First-principles data

| Compound | Space group | Method | Remark | Average electron effective mass [m_e] |
|---|---|---|---|---|
| CdZn4Te5 | R3m | GGA-PBEsol | - | 0.08 |
| rhombohedral Ti₂Pt₂GeC | R3m | EV93 | - | 0.46 |
| rhombohedral KSr₂O₆I | R3̄ | r²SCAN | - | 0.60 |
| monoclinic HSbS₂ | C2/m | BEEF-vdW | - | 0.48 |
| cubic Fr₂NaInF₆ | Fm3̄m | GGA-PBEsol | - | 0.46 |
| tetragonal MgZn₄O₅ | I4/m | r²SCAN | - | 0.25 |
| HfZrTiS6 | R3 | SCAN+rVV10 | - | 0.70 |
| rhombohedral Hg₂Zn₃S₂Se₃ | R3m | r2SCAN+rVV10 | - | 0.07 |
| cubic Ca₂AlAsO₆ | Fm3̄m | LDA (VWN) | - | 0.34 |
| hexagonal YAlCO | P6₃mc | GGA-PBEsol | - | 0.47 |
| Ba2CaH6 | Fm-3m | GGA-PBEsol | - | 0.37 |
| YAlIn2F8 | P-1 | r²SCAN | - | 1.03 |
| K2TlVSe4 | I-42m | GGA-PBEsol | - | 1.14 |
| tetragonal InPO₄ | I4₁/amd | GGA-PBEsol | - | 0.34 |
| tetragonal In₄GaNAs₄ | I4̄ | MVS | - | 0.07 |
| triclinic CuC₂NH₂I | P1̄ | LDA | doubtful | 2.23 |
| KAgZnS2 | P2/c | mTASK | - | 0.75 |
| tetragonal In₄AlPAs₄ | I4̄m2 | TASK | - | 0.08 |
| YCuHfS4 | Imma | GAM | - | 0.24 |
| tetragonal Ca₄SrO₅ | I4/m | HSE | doubtful | 0.54 |
| triclinic InGa₅P₄As₂ | P1 | GGA-PBEsol | - | 0.08 |
| monoclinic CaY₄Se₇ | Cm | PBEsol+U | - | 0.56 |
| trigonal Zn₃ZrTi₂N₆ | P31m | GGA-PBEsol | doubtful | 2.25 |
| rhombohedral LiLaS₂ | R3̄m | PBEsol+D3 | - | 0.46 |